Computed values

| formula | case | theory | result |
|---|---|---|---|
| [Cu(C2H3O2)(H2O)] species in an aqueous medium | linear, singlet, ligand bound by 1 carboxyl O; ligand, in any protonation state: acetate | ωB97M-V/SMD//B3LYP-D4 with no outer waters | Cu charge in Knizia's intrinsic atomic orbital scheme 0.71 e; intrinsic atomic orbital charge on the acetate ligand -0.82 e; aqua ligand charge (IAO) 0.11 e; maximum hydrogen IAO charge 0.447 e |
| aqueous [Cu(HSO4)(H2O)5]⁺ | octahedral, doublet, ligand bound by 1 sulfuryl O, protonated at sulfuryl O; ligand, in any protonation state: sulfate | ωB97M-V/SMD//B3LYP-D4 with no outer waters | Cu charge in Knizia's intrinsic atomic orbital scheme 1.46 e; intrinsic atomic orbital charge on the hydrogen sulfate ligand -0.9 e; IAO charge per coordinated H2O (avg.) 0.09 e; maximum hydrogen IAO charge 0.442 e; unpaired spin population on the Cu atom 0.80 |
| monocation [Cu(H2PO2)(H2O)5]⁺ in water solution | octahedral, doublet, ligand bound by 1 O; ligand, in any protonation state: hypophosphite | ωB97M-V/SMD//B3LYP-D4 with no outer waters | Cu charge in Knizia's intrinsic atomic orbital scheme 1.45 e; IAO fragment charge of the H2PO2 ligand -0.74 e; IAO charge per coordinated H2O (avg.) 0.06 e; maximum hydrogen IAO charge 0.440 e; unpaired spin population on the Cu atom 0.80 |
| [Cu(C2H3N3)(H2O)5]²⁺(aq) | octahedral, doublet, ligand bound by 1 ring N, protonated at ring N; ligand, in any protonation state: 1,2,4-triazole | ωB97M-V/SMD//B3LYP-D4 with no outer waters | Cu charge in Knizia's intrinsic atomic orbital scheme 1.44 e; intrinsic atomic orbital charge on the 1,2,4-triazole ligand 0.22 e; IAO charge per coordinated H2O (avg.) 0.07 e; maximum hydrogen IAO charge 0.441 e; unpaired spin population on the Cu atom 0.78 |
| monocation [Cu(C3H4N2)(OH)(H2O)3]⁺ in water solution | square pyramidal, doublet, ligand bound by 1 ring N, protonated at ring N; ligand, in any protonation state: pyrazole | ωB97M-V/SMD//B3LYP-D4 with no outer waters | Cu charge in Knizia's intrinsic atomic orbital scheme 1.40 e; intrinsic atomic orbital charge on the pyrazole ligand 0.12 e; IAO charge per coordinated H2O (avg.) 0.07 e; intrinsic atomic orbital (IAO) charge of the hydroxo ligand -0.74 e; maximum hydrogen IAO charge 0.439 e; unpaired spin population on the Cu atom 0.72 |
| aqueous [Cu(C3H5NO2S)(H2O)]⁻ | distorted T-shaped, singlet, ligand bound by 1 amine N and 1 thiol S; ligand, in any protonation state: L-cysteinate | ωB97M-V/SMD//B3LYP-D4 with no outer waters | Cu charge in Knizia's intrinsic atomic orbital scheme 0.62 e; intrinsic atomic orbital charge on the L-cysteinate ligand -1.71 e; aqua ligand charge (IAO) 0.08 e; maximum hydrogen IAO charge 0.435 e |
| monocation [Cu(HO2)(H2O)4]⁺ in water solution | square pyramidal, doublet, ligand bound by 1 O, protonated at O; ligand, in any protonation state: peroxide | ωB97M-V/SMD//B3LYP-D4 with no outer waters | Cu charge in Knizia's intrinsic atomic orbital scheme 1.39 e; IAO fragment charge of the HO2 ligand -0.67 e; IAO charge per coordinated H2O (avg.) 0.07 e; maximum hydrogen IAO charge 0.441 e; unpaired spin population on the Cu atom 0.70 |
| aqueous [Cu(NO2)(H2O)3] | roughly tetrahedral, singlet, ligand bound by 1 N; ligand, in any protonation state: nitrite | ωB97M-V/SMD//B3LYP-D4 with no outer waters | Cu charge in Knizia's intrinsic atomic orbital scheme 0.73 e; IAO fragment charge of the NO2 ligand -0.83 e; IAO charge per coordinated H2O (avg.) 0.03 e; maximum hydrogen IAO charge 0.433 e |
| [Cu(C4H5NO4)(H2O)]− in water | T-shaped, singlet, ligand bound by 1 amine N and 1 carboxyl O; ligand, in any protonation state: L-aspartate | ωB97M-V/SMD//B3LYP-D4 with no outer waters | Cu charge in Knizia's intrinsic atomic orbital scheme 0.70 e; intrinsic atomic orbital charge on the L-aspartate ligand -1.80 e; aqua ligand charge (IAO) 0.10 e; maximum hydrogen IAO charge 0.440 e |
| monocation [Cu(C6H15NO3)(H2O)]⁺ in water solution | roughly tetrahedral, singlet, ligand bound by 2 alcohol OH and 1 amine N, protonated at alcohol O and coordinated alcohol O ×2; ligand, in any protonation state: triethanolamine | ωB97M-V/SMD//B3LYP-D4 with no outer waters | Cu charge in Knizia's intrinsic atomic orbital scheme 0.72 e; intrinsic atomic orbital charge on the triethanolamine ligand 0.27 e; aqua ligand charge (IAO) 0.02 e; maximum hydrogen IAO charge 0.425 e |